Computed values

MgAl2SnO6 (P-3m1) by r²SCAN+D3(BJ) → lowest photon energy hν with α ≥ 10 μm⁻¹ 5.368 eV, reflectance at 589 nm 8.639 %, n at 589 nm 1.827, k (589 nm) 0.083, n at 193 nm 1.979, k (193 nm) 0.287
NbRb2SeCl5 (I4mm, #107) by LAK → lowest photon energy hν with α ≥ 10 μm⁻¹ 2.611 eV, reflectance at 589 nm 14.84 %, n at 589 nm 2.253, k (589 nm) 0.003, n at 193 nm 1.832, k (193 nm) 0.550
HfO3 (Cmcm, #63), (010)-plane biaxial strain: -0.5% by r²SCAN+D3(BJ) → lowest photon energy hν with α ≥ 10 μm⁻¹ 6.339 eV, reflectance at 589 nm 11.38 %, n at 589 nm 2.018, k (589 nm) 0.000, n at 193 nm 2.638, k (193 nm) 0.187
anatase TiO2, -1.5% uniaxial deformation along [100] by optB88-vdW → lowest photon energy hν with α ≥ 10 μm⁻¹ 2.870 eV, reflectance at 589 nm 24.91 %, n at 589 nm 2.992, k (589 nm) 0.000, n at 193 nm 2.274, k (193 nm) 1.282 [measured: unstrained TiO2 (anatase, I41/amd): refractive index = 2.6 (at 589 nm, single listed index)]
thortveitite-type Sc2Ge2O7, P = 3 GPa by PBEsol → lowest photon energy hν with α ≥ 10 μm⁻¹ 4.902 eV, reflectance at 589 nm 11.65 %, n at 589 nm 2.036, k (589 nm) 0.000, n at 193 nm 2.448, k (193 nm) 1.065 [measured: Sc2Ge2O7 (C2/m) at ambient pressure: refractive index = 1.847]
AgNCO (Pm, #6) by rev-vdW-DF2 → lowest photon energy hν with α ≥ 10 μm⁻¹ 2.741 eV, reflectance at 589 nm 21.77 %, n at 589 nm 2.736, k (589 nm) 0.174, n at 193 nm 1.312, k (193 nm) 1.443
ordered Mg0.5Zn0.5GaAlO4 (Imm2, #44), under biaxial strain of -1.5% in the (001) plane, other dimensions fixed by GW (G0W0 from r²SCAN) → lowest photon energy hν with α ≥ 10 μm⁻¹ 7.183 eV, reflectance at 589 nm 6.856 %, n at 589 nm 1.709, k (589 nm) 0.000, n at 193 nm 1.957, k (193 nm) 0.015
Al2ScLaO6 (P-3m1, #164) by PBEsol → lowest photon energy hν with α ≥ 10 μm⁻¹ 4.197 eV, reflectance at 589 nm 13.33 %, n at 589 nm 2.150, k (589 nm) 0.000, n at 193 nm 2.518, k (193 nm) 1.005
HfTl2Br5I (I4mm, #107) by HSE06 → lowest photon energy hν with α ≥ 10 μm⁻¹ 3.888 eV, reflectance at 589 nm 14.59 %, n at 589 nm 2.236, k (589 nm) 0.000, n at 193 nm 2.359, k (193 nm) 1.226
VCoNiSi3 (R3m) by TASK → lowest photon energy hν with α ≥ 10 μm⁻¹ 1.341 eV, reflectance at 589 nm 47.12 %, n at 589 nm 4.279, k (589 nm) 2.121, n at 193 nm 2.006, k (193 nm) 2.404
Ag2ScAsS4 (P2/m, #10) by PBEsol → lowest photon energy hν with α ≥ 10 μm⁻¹ 1.329 eV, reflectance at 589 nm 50.59 %, n at 589 nm 4.632, k (589 nm) 2.404, n at 193 nm 1.383, k (193 nm) 1.849
ordered Al0.75In0.25N (Pm-3m, #221) by HSEsol → lowest photon energy hν with α ≥ 10 μm⁻¹ 5.347 eV, reflectance at 589 nm 15.73 %, n at 589 nm 2.315, k (589 nm) 0.000, n at 193 nm 3.064, k (193 nm) 0.385
CuSiPS (R3m, #160), at the lattice parameters of CuSiAsS by r²SCAN → lowest photon energy hν with α ≥ 10 μm⁻¹ 2.133 eV, reflectance at 589 nm 30.19 %, n at 589 nm 3.369, k (589 nm) 0.464, n at 193 nm 2.097, k (193 nm) 2.111
cubic perovskite NbKO3, -0.5% uniaxial deformation along [001] by HISS → lowest photon energy hν with α ≥ 10 μm⁻¹ 4.444 eV, reflectance at 589 nm 14.59 %, n at 589 nm 2.236, k (589 nm) 0.000, n at 193 nm 2.369, k (193 nm) 1.315 [measured: unstrained NbKO3 (Amm2): refractive index = 2.3]
CaTlF3 (Pm-3m, #221) by r²SCAN → lowest photon energy hν with α ≥ 10 μm⁻¹ 5.129 eV, reflectance at 589 nm 7.187 %, n at 589 nm 1.733, k (589 nm) 0.000, n at 193 nm 2.153, k (193 nm) 0.903
W2AlLiO8 (P-3m1, #164) by PBEsol0 → lowest photon energy hν with α ≥ 10 μm⁻¹ 7.054 eV, reflectance at 589 nm 9.206 %, n at 589 nm 1.871, k (589 nm) 0.000, n at 193 nm 2.354, k (193 nm) 0.000
ordered Li4Sn0.5Ge0.5O4 (Amm2, #38) by evGW@r²SCAN → lowest photon energy hν with α ≥ 10 μm⁻¹ 7.121 eV, reflectance at 589 nm 5.461 %, n at 589 nm 1.610, k (589 nm) 0.000, n at 193 nm 1.828, k (193 nm) 0.000
Pb2HfSnO6 (P4/mmm) by evGW@r²SCAN → lowest photon energy hν with α ≥ 10 μm⁻¹ 4.204 eV, reflectance at 589 nm 17.47 %, n at 589 nm 2.437, k (589 nm) 0.000, n at 193 nm 2.672, k (193 nm) 1.394
Fr2TeCl6 (Fm-3m, #225), (110)-plane biaxial strain: +2.4% by CAM-B3LYP → lowest photon energy hν with α ≥ 10 μm⁻¹ 6.356 eV, reflectance at 589 nm 7.371 %, n at 589 nm 1.745, k (589 nm) 0.000, n at 193 nm 2.674, k (193 nm) 0.263
BiSrCs (P4/nmm, #129), P = 3 GPa by HSE06 → lowest photon energy hν with α ≥ 10 μm⁻¹ 2.417 eV, reflectance at 589 nm 26.30 %, n at 589 nm 3.105, k (589 nm) 0.038, n at 193 nm 1.111, k (193 nm) 1.143
PbTiS3 (Pm-3m) by TASK → lowest photon energy hν with α ≥ 10 μm⁻¹ 1.191 eV, reflectance at 589 nm 50.95 %, n at 589 nm 4.627, k (589 nm) 2.464, n at 193 nm 1.125, k (193 nm) 2.064
cubic double perovskite TaAlSr2O6, +1% uniaxial deformation along [110] by TASK → lowest photon energy hν with α ≥ 10 μm⁻¹ 5.431 eV, reflectance at 589 nm 10.43 %, n at 589 nm 1.954, k (589 nm) 0.000, n at 193 nm 1.951, k (193 nm) 1.466
8H-SiC, strained +3.6% in shear between [11-20] and [1-100] by HSE06 → lowest photon energy hν with α ≥ 10 μm⁻¹ 5.692 eV, reflectance at 589 nm 18.47 %, n at 589 nm 2.507, k (589 nm) 0.000, n at 193 nm 3.584, k (193 nm) 0.493 [measured: unstrained SiC (moissanite): refractive index = 2.65 (single crystal, synthetic gemstone)]
BiInRb2Cl6 (Fm-3m, #225) by PBEsol → lowest photon energy hν with α ≥ 10 μm⁻¹ 1.673 eV, reflectance at 589 nm 27.40 %, n at 589 nm 2.619, k (589 nm) 1.154, n at 193 nm 1.456, k (193 nm) 0.581
CdI3 (C2, #5) by mBEEF → lowest photon energy hν with α ≥ 10 μm⁻¹ 2.576 eV, reflectance at 589 nm 19.03 %, n at 589 nm 2.548, k (589 nm) 0.000, n at 193 nm 2.104, k (193 nm) 0.577
PbN3Cl (P2_1/m, #11) by r²SCAN → lowest photon energy hν with α ≥ 10 μm⁻¹ 3.318 eV, reflectance at 589 nm 18.42 %, n at 589 nm 2.504, k (589 nm) 0.000, n at 193 nm 1.833, k (193 nm) 1.595
WY6O12 (R-3, #148), P = 4 GPa by HSE06 → lowest photon energy hν with α ≥ 10 μm⁻¹ 5.048 eV, reflectance at 589 nm 11.81 %, n at 589 nm 2.047, k (589 nm) 0.000, n at 193 nm 2.042, k (193 nm) 0.523
Li4BaSb2 (R-3m, #166), strained +2.25% in shear between [0001] and [11-20] by HSE06 → lowest photon energy hν with α ≥ 10 μm⁻¹ 2.043 eV, reflectance at 589 nm 36.63 %, n at 589 nm 3.945, k (589 nm) 0.670, n at 193 nm 1.004, k (193 nm) 1.960
Cd3MgS3Se (P4/mmm) by r²SCAN → lowest photon energy hν with α ≥ 10 μm⁻¹ 3.005 eV, reflectance at 589 nm 25.23 %, n at 589 nm 3.015, k (589 nm) 0.090, n at 193 nm 1.839, k (193 nm) 1.859
ZrSe3 (P21/m) by rev-vdW-DF2 → lowest photon energy hν with α ≥ 10 μm⁻¹ 1.262 eV, reflectance at 589 nm 35.91 %, n at 589 nm 3.603, k (589 nm) 1.140, n at 193 nm 1.203, k (193 nm) 2.139
HgPb5S3Te3 (P3m1, #156) by evGW0@r²SCAN → lowest photon energy hν with α ≥ 10 μm⁻¹ 1.259 eV, reflectance at 589 nm 50.86 %, n at 589 nm 5.052, k (589 nm) 2.121, n at 193 nm 1.209, k (193 nm) 1.568
HgSe (I-43m, #217) by TASK → lowest photon energy hν with α ≥ 10 μm⁻¹ 1.738 eV, reflectance at 589 nm 24.24 %, n at 589 nm 2.763, k (589 nm) 0.654, n at 193 nm 2.041, k (193 nm) 0.839 [measured: HgSe (F-43m): refractive index = 3.46 (at 589 nm)]